{"formula": "amorphous InGaZnO4 of low density (5.24 g/cm³)", "case": "O atom (bonded to 1 In and 2 Ga; 2.96 Å from the defect) at interstitial H (charge -1; as a hydroxyl; nearest metals Zn at 2.5 Å, Ga at 2.7 Å, In at 2.9 Å, Ga at 3.3 Å and Ga at 3.6 Å)", "xc": "LAK on r²SCAN geometries", "remark": "such values missed their lab check; a learned potential made the glass; metals trap two of the electrons, and in HSE06 such forms are almost never as stable as charge +1; includes a lasting rearrangement of the glass", "¹⁷O quadrupole coupling constant (C_Q) [MHz]": 5.37}